With r2SCAN+rVV10, we obtain for In$_4$AgSbSe$_8$ (R3m) a computed band gap with spin-orbit coupling of 0.00 eV. With r2SCAN+U, we obtain for the sodium plutonium molybdenum oxide Na$_4$PuMo$_4$O$_{16}$ (I4$_1$/a) a sizes of spin moments (with spin-orbit coupling, Pu) of 3.45 μB and a net spin moment (with spin-orbit coupling) of 3.84 μB per formula unit. Calculations on Bi$_2$Sn$_6$Ru (P$\bar{6}$2m) with r2SCAN+rVV10 yield an elastic constant (C11) of 78.1 GPa, an elastic constant (C12) of 60.2 GPa, an elastic constant (C13) of 47.6 GPa, an elastic constant (C33) of 79.5 GPa and an elastic constant (C44) of 18.0 GPa. With r2SCAN+rVV10, we obtain for Cs2RbInP2 (Ibam) a distance to the next valence band of 0.04 eV. With DFT-r2SCAN, we obtain for Ni$_2$MnV (I4/mmm) a shear modulus of 89.6 GPa, a Young's modulus of 229 GPa, a Poisson ratio of 0.28, a density of 7.90 g/cm³, a hydrostatic bulk modulus of 169 GPa and a universal anisotropy index of 1.8. With DFT-r2SCAN, we obtain for AlGa$_2$Ti$_3$ (C2/c) an interband ε2 (0.5 eV) of 53, an interband ε2 (0.75 eV) of 38, an interband ε2 (1 eV) of 32, an interband ε2 (1.25 eV) of 31, an interband ε2 (1.5 eV) of 29 and an interband ε2 (2 eV) of 23. Calculations on Ag$_6$SrF$_8$ (R$\bar{3}$) with r2SCAN shifted to the HSE06 gap yield a refractive index at long wavelengths of 1.79, an electronic permittivity of 3.20, a refractive index at 589 nm of 1.84, a birefringence at long wavelengths of 0.003, a birefringence at 589 nm of 0.007 and an onset of direct absorption at 1 per μm of 2.87 eV. Calculations on PdNi$_2$Nb$_2$ (P4/mbm) with DFT-r2SCAN (remark: metallic, and in good metals electrons carry most of the heat) yield a bulk over shear modulus of 2.75, a longitudinal sound speed of 5.83 km/s, a transverse sound speed of 2.88 km/s, a mean sound speed of 3.24 km/s, a Debye temperature of 396 K and a minimum lattice thermal conductivity of 1.1 W/(m K).